Calculated properties

When an ordered monolayer of the phosphonic acid C8H19O3P (R-PO(OH)2 → RPO3H* + ½ H2, R = octyl) on bare Re(0001) substrate (4.36 molecules/nm², 2 per cell) is calculated with BEEF-vdW on rev-vdW-DF2 geometries (remark: not checked against measurements), the per-molecule reaction energy ΔEr (from the uncoated surface and gaseous reactant, ΔEr < 0 favorable) is -2.18 eV and the work function of the unfunctionalized surface is 5.24 eV.
We ran r2SCAN on a vacancy–H defect pair (V_O–H_i) in C-type Y2O3 (charge -1, C1 symmetry, atom: the defect's H, with 4 Y and 6 O as neighbours) and found that its largest wavenumber from the one-atom partial Hessian (rest of the lattice frozen) is 1125 1/cm, its second-highest vibrational wavenumber from the single-atom partial Hessian (all other atoms frozen) is 1110 1/cm and its single-atom vibrational frequency in the softest direction with all other atoms frozen is 1003 1/cm.
When the reaction HBr(g) → Br(surface) + 1/2 H2(g) on initially bare Rh(111), after adsorbing 4.0 Br per nm² (0.75 nm² cell) is calculated with RPBE//r2SCAN+rVV10 (remark: r2SCAN+rVV10 missed its lab check; r2SCAN+rVV10's magnetism here may be an artefact), the mean reaction energy between zero coverage and this coverage is -1.07 eV.
We ran r2SCAN on Al at the Ru(0001)/N-terminated WC-type TaN(0001) coincidence interface (one solute atom per 1.01 nm², with TaN strained 2.2% and 2.2% to fit a 16:13 surface-cell match at 13.9° rotation) (remark: not checked against measurements; an idealized interface, with no sites tried inside the TaN; the fracture surfaces are metastable) and found that its solute segregation energy to the free Ru fracture surface relative to a substitutional site in bulk Ru (negative if bound) is -1.03 eV.
We ran harmonic transition-state theory on RPBE//rev-vdW-DF2 on the reaction Ru(chd)(CO)3* → Ru(cyclo[CH2CHCHCHCHCH])(CO)3* + H* on Al-terminated RuAl(100) precovered with 14.9 Al per nm² (1.61 nm² cell, chd: 1,3-cyclohexadiene) (remark: the surface itself rearranges; the layer is metastable; may be too fast, as any rise to the separated fragments isn't counted; the reactant is unbound in this method, so this means little) and found that its log10 kf(200 °C) in s⁻¹ is -3.3, its log10 kf(300 °C) in s⁻¹ is -0.3 and its log10 kf(400 °C) in s⁻¹ is 1.8.
We ran PBEsol on the ledge along [010] on the (100)-oriented surface of W [#229] (non-reconstructed (701) vicinal slab, 1 ML step height, 11.1 Å terrace width) (remark: the same calculation in r2SCAN+rVV10 missed its lab check; not converged with the slab's thickness or the k-mesh; the unreconstructed terrace may be unstable against steps) and found that its step energy per repeat unit along the edge is -51 meV and its step formation energy β per unit length is -16.3 meV/Å.
When the reaction Mo(PhEt)2* → Mo(cyclo[C(CHCH3)CHCHCHCHCH])(PhEt)* + H* on Mo(110) precovered with 9.1 CO per nm² (1.75 nm² cell, PhEt: ethylbenzene) is calculated with rev-vdW-DF2 (remark: this method missed its lab check on clean surfaces' barriers; includes a transfer of charge that depends on the cell, and is probably overstated), the Ea from the adsorbed reactant is 0.64 eV.
When a Ga atom (bonded to 4 O; 3.92 Å from the defect) at an O vacancy with one H 3.9 Å away (charge +1; as H on metal; the missing O was bonded to 3 Ga; the metals nearest to the vacant site are Ga at 1.8 Å, Ga at 2.1 Å, Ga at 2.4 Å, Ga at 2.9 Å and Ga at 3.2 Å) in amorphous ternary oxide containing gallium and zinc in a mole ratio of 5 to 1 is calculated with r2SCAN (remark: not checked against measurements; a learned potential made the glass; without the cell's charged background, about 0.2 eV higher per unit of positive charge; with the core hole its sign may differ), the initial-state Ga 1s binding energy relative to the average for gallium in the defect-free film is 0.07 eV and the initial-state ΔBE(Ga 1s) vs. the same atom without the defect is 0.14 eV.
We ran rev-vdW-DF2//r2SCAN+rVV10 on the removal of one surface atom as SiH3(g) on H-terminated 4H-SiC(000-1) (one H per top C atom) after adsorption of 12.2 H per nm² (cell area 0.98 nm²) (remark: not checked against measurements; a rebuilt layer, which a real surface needn't reach; an upper bound; on the hexagonally stacked one of this polytype's two terraces) and found that its energy of removal at the most favourable site found, using surface ligands where any are needed is 3.39 eV.
When a ferroelectric o-phase (Pca21) ZrO2 (111) layer between two grounded Ru (0001) contacts (6 cation planes thick, hcp Ru strained to fit the film, abrupt single-domain model, polarization counted from cubic fluorite, polarized from bottom to top, with one O vacancy just under cation plane 3 from the bottom (by its place in the cubic fluorite), on a site that is threefold in the bulk, one per 46 Å², neutral cell, planes counted from the interface that the polarization points away from) is calculated with r2SCAN+rVV10 (remark: not checked against measurements), the defect-induced band-edge shift in cation plane 1 (referenced to EF) is -0.31 eV, the defect-induced band-edge shift in cation plane 2 (referenced to EF) is -0.84 eV, the defect-induced band-edge shift in cation plane 3 (referenced to EF) is -0.83 eV, the defect-induced band-edge shift in cation plane 4 (referenced to EF) is -0.67 eV, the defect-induced band-edge shift in cation plane 5 (referenced to EF) is -0.36 eV and the defect-induced band-edge shift in cation plane 6 (referenced to EF) is -0.05 eV.
When the band of the Si-H stretch of SiH3 bonded to O (the 3rd highest in wavenumber of 3 such; one mode per cell) at the reacting site before the step O-H* + O-SiH3* → (O)2SiH2* + H2 (earlier: SiH3(NiPr2) binds at O-H and loses NiPr2 as HNiPr2) on amorphous InGaZnO4 with 6.9 OH/nm² (simulation cell of 1.2 nm²) is calculated with PBEsol (remark: such values missed their lab check in r2SCAN+rVV10; one small patch, and a learned potential made the glass), the harmonic frequency ω is 2039 1/cm.
When a Hf atom (bonded to 6 O at 2.02 to 2.19 Å; 2.0 Å from the defect's centre; 3.4 Å into the monoclinic HfO2(010) from the electrode's outer plane) at an O vacancy (4.1 Å into the monoclinic HfO2(010) from the electrode's outer plane) in a stack of TiN(001)/monoclinic HfO2(010)/TiN(001) capacitor with excess oxygen (7.5 atoms/nm²) is calculated with PBEsol ΔSCF on r2SCAN geometries (remark: atoms' shifts narrowly missed their lab check; one small model of the interface; includes a wider rearrangement of the stack; atoms move off their sites; the defect has rebonded away from its first site; a lower structure may be missing; the shift's zero is unsure by a few tenths of an eV; the frozen core made Hf's shifts 21% too large in test molecules), the Hf 4f CLS vs. the average BE 3–5.5 Å from the metal in defect-free m-HfO2(010) is 0.22 eV, the initial-state term of ΔEB(Hf 4f) relative to the mean EB at 3–5.5 Å from the metal in defect-free monoclinic HfO2(010) is 0.22 eV and the final-state relaxation contribution to the Hf 4f binding energy shift relative to the average for atoms 3 to 5.5 Å from the metal in pristine monoclinic HfO2(010) is 0.00 eV.
When TS2 for H3PO4-assisted Si–N hydrolysis of Si(NHSiH3)2F-NHSiH3 (Si3N4 cluster model) in water (3 further explicit waters, etchant at 1 mol/L, associative path; at this point: H transfer) is calculated with B3LYP-D4/C-PCM, the r(Si–N_leaving) is 1.802 Å and the magnitude of the unstable-mode frequency is 537 1/cm.
When near-interfacial O-site C in a heterostructure of amorphous Al2O3 on bixbyite-phase In2O3(001) (6.2 Å away from interface 1, within the bixbyite In2O3) is calculated with TASK (remark: one site in one model; a metastable level in HSE06; the defect moves or rebonds away from this site; a nearby site is lower; a lower state of another sort isn't counted; includes a wider rearrangement of the stack; an unsure charge correction; the same calculation in HSE06 missed its lab check), the ε(+5/+4) relative to the valence band maximum of bixbyite In2O3 is 0.87 eV.
We ran r2SCAN on an In atom (bonded to 6 O; 3.53 Å from the defect) at interstitial H (charge -1; as a hydroxyl; nearest metals In at 2.6 Å, In at 3.0 Å, In at 3.0 Å, In at 3.3 Å and In at 3.3 Å) in amorphous In-Zn oxide (In:Zn = 5:1) (remark: not checked against measurements; a learned potential made the glass; the structure isn't a minimum in HSE06; it may ionize in a larger cell; metals trap two of the electrons, and in HSE06 such forms are almost never as stable as charge +1; includes a lasting rearrangement of the glass; without the cell's charged background, about 0.2 eV higher per unit of positive charge; with the core hole its sign may differ) and found that its initial-state In 1s binding energy relative to the average for indium in the defect-free film is 0.18 eV and its initial-state ΔBE(In 1s) vs. the same atom without the defect is 0.17 eV.
We ran PBE0-D3(BJ) on r2SCAN+rVV10 geometries on the reaction Hf-O + HCl → Hf-Cl + H-O of one molecule with one Hf-O bond in a-Hf2Si2O5N2 (one scissile bond of 2.24 Å, selected for a low-energy TS, Hf under attack linked to 3 O and 2 N, leaving-group O linked to 1 Si and 2 Hf at 110° and 112° to the scissile bond) (remark: the same calculation in r2SCAN+rVV10 missed its lab check on reaction energies; a learned potential made the glass; other bonds change too; the search is unsure in glasses with a metal; the molecule falls apart with no barrier; the attacked bond doesn't fully break; includes a lasting rearrangement of the glass) and found that its reaction energy relative to the gas-phase molecule and the pristine glass (negative = exothermic) is -0.71 eV.